According to OFR2, CrS2 [P-3m1] has a density of electronic states g(E) within roughly 0.4 eV on either side of the Fermi level of 0.600 states/eV per atom, a DOS spin polarization near E$_{F}$ of 77.36 % and a maximum site-projected spin moment of 2.459 μB. At the DFT-HSE06 level, PdCu$_{15}$ [No. 187] shows a ΔH$_{f}$ of 0.0 eV per atom.